GGA-PBEsol gives lithium-doped Hf0.5Zr0.5O2 in the polar Pca2_1 phase, Li on 6.25% of cation sites with compensating V_O on 4.69% of O sites (stress-free, one quasi-random Hf15Zr15Li2O61 cell) (remark: not checked against measurements; the polar phase is strongly distorted) a calculated band gap E_g (counting any defect levels) of 3.87 eV.

rev-vdW-DF2//r2SCAN+rVV10 gives the reaction O-SiMe2(NMe2)* + O3 → O-SiMe(NMe2)(CH2-OOOH)* (oxidant's insertion; following O-H* + SiMe2(NMe2)2 → O-SiMe2(NMe2)* + HNMe2; the grafted Si is bonded to one O of the surface) on hydroxylated α-cristobalite SiO2(101) with 4.9 single silanols per nm² (1.63 nm² cell) (remark: not checked against measurements; one determinant describes ozone poorly) a ΔE‡_rev, largest rise from a minimum to a saddle of 2.09 eV.

HSE06 on r2SCAN geometries predicts that an H atom (of a hydroxyl; nearest O at 0.981 and 1.77 Å; its O has Ga at 1.90 Å (which has 5 O), In at 2.19 Å (5 O)) at interstitial H (charge -1; as a hydroxyl; nearest metals Ga at 2.3 Å, Ga at 2.4 Å, In at 2.6 Å, In at 2.8 Å and Ga at 3.0 Å) in non-crystalline In-Ga oxide of metal composition In:Ga = 2:1 (remark: such values missed their lab check, which had only other elements; a learned potential made the glass; it may ionize in a larger cell; metals trap two of the electrons, and in HSE06 such forms are almost never as stable as charge +1; includes a lasting rearrangement of the glass) has a ²H NMR quadrupolar coupling parameter C_Q of 0.241 MHz and an EFG asymmetry parameter η of 0.08.

optB88-vdW//rev-vdW-DF2 gives the reaction Ti(CH3)Cl3* → TiCl3* + CH3* on Si-terminated C54-TiSi2(111) precovered with 17.6 Ti per nm² (1.36 nm² cell) (remark: the same calculation in rev-vdW-DF2 missed its lab check on clean surfaces' barriers) a transition-state energy referenced to the vapor-phase reactant of -4.78 eV.

detailed balance with unit sticking on rev-vdW-DF2 gives HCl on Al-terminated D0₂₃-ZrAl3(110) (remark: this method missed its lab check on binding energies) a log10(k_des/s⁻¹) at 200 °C of 11.2, a log10(k_des/s⁻¹) at 300 °C of 11.6 and a log10(k_des/s⁻¹) at 400 °C of 11.8.

r2SCAN on r2SCAN+rVV10 geometries gives a surface Zn atom (bonded to 3 F and O, and to Cl of the adsorbate; 1.3 Å below the adsorbate-free surface's top heavy atom) beside intact adsorbed MoO2Cl2 on fluorinated wurtzite ZnO(10-10), with 11.9 F per nm² (coverage 0.75 per nm²) (remark: the surface is metastable, as it has a lower form; partly dissociated, with a bond stretched by over 18%; at best metastable, as a reacted form is lower; a bond of the surface opens) a ground-state q_Bader(Zn) of 1.42 e and a Q_Bader of Zn (final state, incl. core-hole charge) of 2.02 e.

RPBE//r2SCAN+rVV10 gives the etch step *TaF + *F → TaF2(g) (the Ta is an adatom, and takes F from the terrace) on Ta(110) with 3.3 F per nm² on its terrace (1.23 nm² cell) (remark: not checked against measurements; a higher saddle may lie on the way) a barrier for the reverse step, starting from the adsorbed products of 0.49 eV.

DFT-LDA gives Ca-doped wurtzite ZnO with Ca on 25% of cation sites ((0001) film at -1% biaxial strain, one quasi-random Zn36Ca12O48 cell, lowest unconstrained path found for polarization reversal in 48 formula units) (remark: not checked against measurements) a ferroelectric switching barrier of 48.5 meV per formula unit.

r2SCAN meta-GGA predicts that the (Al_Ge–H_i) defect complex in diamond-cubic germanium in #227 (at the measured lattice, charge 0, Cs symmetry, local vibrational mode: the 3rd highest of 5) (remark: the cell may be too small) has a harmonic frequency shift on replacing the defect's hydrogen with deuterium of -1.2 cm⁻¹ and a H/D wavenumber ratio in the harmonic approximation on deuteration of the defect of 1.003.

r2SCAN on HSE06 geometries predicts that the (Al_Zr–Ti_Hf) defect complex in ordered Hf0.5Zr0.5O2 in #7 (polar orthorhombic phase, Hf and Zr in alternate (001) planes, charge 0, spin 1/2, about C1 symmetry, nucleus: O with 1 Al at 1.97 Å, 1 Hf at 2.31 Å and 1 Zr at 2.46 Å, with the most spin) (remark: a lower, rearranged state exists) has a C_Q(¹⁷O) of -12.2 MHz and a local spin population from Voronoi analysis of 0.767 electrons.

r2SCAN meta-GGA predicts that an O atom (bonded to 2 Ga and 1 Zn; 3.13 Å from the defect) at an O vacancy (charge +2; the missing O was bonded to 2 Ga and 2 Zn; nearest metals Ga at 2.1 Å, Zn at 2.2 Å, Ga at 2.4 Å, Ga at 3.5 Å and Zn at 3.5 Å) in non-crystalline Ga-Zn oxide of metal composition Ga:Zn = 2:1 (remark: not checked against measurements; a learned potential made the glass; includes a lasting rearrangement of the glass; without the cell's charged background, about 0.2 eV higher per unit of positive charge; with the core hole its sign may differ) has an initial-state contribution to the O 1s binding energy shift from the average over O atoms in the defect-free film of 0.11 eV and an initial-state O 1s core-level binding energy shift relative to the same atom in the defect-free structure of 0.03 eV.

HSE06 hybrid DFT predicts that P on Si's site near the interface of nitrided SiO2 on the polar faces of 4H-SiC (0.7 Å into the 4H-SiC from interface 1, the Si face, (0001), of 4H-SiC against nitrided SiO2) (remark: one site in one model; one charge is only metastable; this method missed its lab check) has a (+1/-1) charge transition level above the VBM of 4H-SiC of 3.22 eV.

transition-state theory on PBEsol gives a single Mo adatom at an A step (with a square microfacet) of Zr(0001) (remark: the same calculation in r2SCAN+rVV10 missed its lab check on barriers; the prefactor is assumed, and may be tenfold off; only a scale, as the barrier is under 3 kT) a per-path rate constant for interlayer hopping down the step at 25 °C of 2.3e+11 s⁻¹, a per-path rate constant for interlayer hopping down the step at 100 °C of 4e+11 s⁻¹, a per-path rate constant for interlayer hopping down the step at 250 °C of 7.7e+11 s⁻¹ and a per-path rate constant for interlayer hopping down the step at 400 °C of 1.1e+12 s⁻¹.

r2SCAN+rVV10 gives the reaction Si-CH3 + CH3OH → Si-OCH3 + CH4 of one molecule with one Si-CH3 bond in hydrogenated amorphous silicon carbide (SiC:H) with 42% H (modelled as Si40C44H60) (at one 1.89 Å bond picked as typical, with the attacked Si bonded to 4 C, and the leaving C to 3 H and 1 Si at angles of 111°, 111° and 112° to the bond) (remark: not checked against measurements; the glass is a bond-switching model) an energy of the molecular precursor state relative to the gas-phase molecule plus the empty glass of 0.46 eV.

r2SCAN+rVV10 predicts that an O atom (in CO; bonded to C) of the adsorbed product of the step Mo(CO)6 → Mo(CO)5* + CO* on clean Co(0001) surface (coverage 1.19 per nm²) (remark: the product may have lower forms) has a bond length d(O-C) of 1.18 Å and a z coordinate relative to the highest non-hydrogen atom of the slab without adsorbate of 2.6 Å.

RPBE//rev-vdW-DF2 predicts that SiH3CH3* → SiH2CH3* + H* on NiSi2(111), Si-terminated, 5.2 CH2CHCH2 nm⁻² precoverage (1.15 nm² cell) (remark: the surface itself rearranges; the layer has a lower arrangement that the search missed; the search may have missed a lower arrangement of the layer; the reactant is unbound in this method, so this means little) has an activation energy (E_a) relative to the adsorbed reactant state of 2.18 eV.

r2SCAN meta-GGA predicts that Co diffusion by exchange with a vacancy in RhSi (rhodium monosilicide) in #62 (on Si's site, paired with a vacancy of Si, axes b < a < c) (remark: not checked against measurements) has a solute–vacancy binding energy (positive = attractive) of 0.18 eV.

r2SCAN-D4//ωB97X-D3(BJ) gives the gas-phase insertion MoHCp(CO)3 + SiF2 → Mo(SiHF2)Cp(CO)3 (remark: the same calculation in ωB97M-V missed its lab check on transition metals' reaction enthalpies) a ΔH_r(T = 298 K) of -203.0 kJ/mol.

r2SCAN meta-GGA predicts that the (Sc_Al–Y_Al) defect complex in wurtzite aluminium nitride in #186 (in its lowest form at each charge) (remark: not checked against measurements) has an Ω_rel for q = -1 with E_F at the valence-band maximum of 22.2 Å3, a defect relaxation volume in charge state -1 at E_F = E_CBM of 15.5 Å3, a linear strain dependence of the formation energy under in-plane biaxial tension on (001), defect charge -1, Fermi level pinned at the valence band edge of -573 meV/%, a minimum ∂E_form/∂ε over orientations, uniaxial tension along [100] with lateral relaxation, charge state -1, Fermi level at E_v of -221 meV/% and an upper limit over orientations of the formation energy vs. tensile strain slope, uniaxial stress along [100], charge -1, Fermi energy at the valence band edge of -190 meV/%.

rev-vdW-DF2//r2SCAN+rVV10 predicts that the reaction O-H* + SiCl4 → O-SiCl3* + HCl (first ligand exchange) on hydroxylated β-Ga2O3(010) bearing 5.8 terminal and 5.8 bridging OH groups per nm² (1.37 nm² cell) (remark: r2SCAN+rVV10 missed its lab check on barriers; a higher saddle may lie on the way; other bonds change too) has a barrier height ΔE‡ referenced to the adsorbed reactant state of 0.68 eV and an overall E_a (max. rise from any state to a later state, incl. desorption) of 0.68 eV.

RPBE predicts that a single W adatom on Ru(0001) with Ir in a quarter of its top layer (remark: not checked against measurements; the added element's arrangement is assumed) has a minimum activation energy for surface diffusion by hopping of 0.686 eV.

harmonic transition-state theory on rev-vdW-DF2 gives the elementary step HCHO* → HCO* + H* on the Al/Cu-terminated η2-CuAl(001) surface, with cell axes ordered b < c < a (remark: this method missed its lab check on barriers) a log10 of the forward rate constant in s⁻¹ at 200 °C of 5.2, a log10 of the forward rate constant in s⁻¹ at 300 °C of 6.6, a log10 of the forward rate constant in s⁻¹ at 400 °C of 7.5, a log10(k_rev/s⁻¹) at 300 °C, per site at unit coverages of 11.4 and a base-10 logarithm of the reactive sticking coefficient at 300 °C of 0.0.

rev-vdW-DF2 on r2SCAN+rVV10 geometries gives the reaction Ge-S + H2 → Ge-H + H-S of one molecule with one Ge-S bond in GeS2 (amorphous) (at the bond with the lowest transition state found) (remark: barely checked against measurements; a learned potential made the glass; probably about 0.2 eV too low, to judge by coupled cluster on molecules; a higher saddle may lie on the way) a ΔE‡ relative to the molecule's lowest minimum beside the bond of 0.66 eV.

transition-state theory on RPBE//r2SCAN+rVV10 gives the ligand transfer F* + AlCl(CH3)2 → CH3* + AlFCl(CH3), which hands CH3 to a top Ti atom (originally bonded to 4 O and 2 F) on fluorinated anatase TiO2(101), with 10.3 F per nm² (1.16 nm² cell) (remark: r2SCAN+rVV10 missed its lab check on barriers; a higher saddle may lie on the way; the path was followed in a higher electronic state) a log10 of the reaction rate per free site (s⁻¹) from the gas at 1 Torr and 150 °C of -14.6, a log10 of the reaction rate per free site (s⁻¹) from the gas at 1 Torr and 250 °C of -12.0 and a log10 of the reaction rate per free site (s⁻¹) from the gas at 1 Torr and 350 °C of -10.2.

r2SCAN meta-GGA gives cleavage along a (100) plane doped with Sc at Cu sites in Cu (copper) in #225 (3.92 Sc per nm² or 1 per 4 primitive cells of the plane, neutral cell, cut between atomic planes 1.79 Å apart) (remark: not checked against measurements) a relaxed work of separation W_sep (both surfaces combined) of 3.07 J/m2.

RPBE on r2SCAN+rVV10 geometries gives a short-circuited TiN(111)/Al0.67Sc0.33N(0001)/TiN(111) capacitor with a wurtzite film and Ti-terminated electrodes (8 cation planes thick, ordered alloy with zigzag chains of the rarer cation, rock-salt TiN strained to fit the film, abrupt single-domain model, with Sc in place of all the outermost cations at its top interface) (remark: not checked against measurements; the electrode is strained by up to 5.6%; carriers spilled into the film in r2SCAN+rVV10, so barriers and fields reflect a pinned band edge, not the interface; such voltages were far off in lab checks, mostly with the wrong sign) an internal bias voltage at zero displacement field (top minus bottom electron barrier height) of -0.64 V.

transition-state theory on PBEsol gives a single Sb adatom at a close-packed step of V(110) (remark: the same calculation in r2SCAN+rVV10 missed its lab check on barriers; only a scale, as the barrier is under 3 kT) an on-terrace surface-diffusion hopping rate per path at 250 °C of 1.1e+11 s⁻¹ and an on-terrace surface-diffusion hopping rate per path at 400 °C of 1.9e+11 s⁻¹.

r2SCAN+rVV10 predicts that the band of the symmetric Si-C stretch of CH3 bonded to Si (one mode per cell) at the reacting site after the step O-H* + SiMe3(NMe2) → O-SiMe3* + HNMe2 on hydroxylated hexagonal La2O3(0001) with 10.0 × 10¹⁴ OH per cm² (1.2 nm² cell) (remark: one of several forms of this termination; the product may have lower forms) has a mean bond distance of the stretching bonds of 1.879 Å and a Cartesian force constant of the bonded pair projected onto the bond axis of 14.0 eV/Å².

HSE06 hybrid DFT predicts that the (Al_Ga–Fe_Ga) defect complex in wurtzite gallium(III) nitride (charge 0, spin 5/2, about C1 symmetry, nucleus: Ga with 4 N at 1.94 to 1.95 Å, 3.18 Å from the atom with the most spin, the lower in isotropic coupling's size of 2 such) has a ⁶⁹Ga quadrupole coupling constant of 3.43 MHz, an EFG asymmetry parameter η of 0.11, a local spin population from Voronoi analysis of 0.008 electrons, a PAW-sphere s spin population of the atom of 0.002 electrons, a p contribution to the site's PAW-sphere spin magnetisation of 0.004 electrons and a d-orbital spin population in the atom's PAW sphere of 0.003 electrons.

optB88-vdW on rev-vdW-DF2 geometries predicts that an ordered monolayer of the carboxylic acid C9H18O2 (R-COOH → RCOO* + ½ H2, R = octyl) on bare Ir(111) surface (3.93 molecules per nm², 1 per cell) (remark: not checked against measurements; a thicker slab probably binds a little more strongly) has a ΔE_rxn per molecule (vs uncoated surface + gas, negative if favourable) of -1.68 eV.

PBEsol on rescaled r2SCAN geometries gives decohesion between adjacent (001) planes in NbP (niobium monophosphide) in #109 (NbAs-type structure, cut between atomic planes 1.91 Å apart, with Nb outermost on one side and P on the other) (remark: not checked against measurements; may be of another magnetic state; the clean faces are a reconstruction, which may need heat to form) a Griffith work of fracture after relaxation in a 1×1 in-plane cell (both fracture surfaces together) of 3.63 J/m2.

r2SCAN+rVV10 predicts that beryllium-doped HfO2 in the polar Pca2_1 phase, Be on 3.12% of cation sites with compensating V_O on 1.56% of O sites ((111) film at -2% biaxial strain, one quasi-random Hf31BeO63 cell, uniform polarization reversal with the polar and spacer layers swapping roles) has a mean anion–cation relative displacement of 0.531 Å and an anion effective charge Z_eff averaged over its displacement of -1.99 e.